Task: estimate the PBEsol+D3(BJ) result for CaMgS2 [Cmcm].
Answer: harmonic mean of the directional hole effective masses 0.505 m_e

Task: estimate the r²SCAN+rVV10 result for the (11-20) surface of CaNi₂Ga [P6₃/mmc] (slab thickness = 10.2 Å).
Answer: γ_surf 1.6 J m-2

Task: estimate the HSE06 hybrid DFT result for Fe₄Pd₃Ni [C2/m] (remark: doubtful: it includes the strain energy of another functional's geometry).
Answer: formation enthalpy -0.2 eV per atom

Task: estimate the BEEF-vdW result for Au₃Cu [R-3m].
Answer: calculated energy gap 0.0 eV
Experimentally, Au3Cu (ordered L1_2, Pm-3m) has a band gap of 0 eV (metallic, no gap).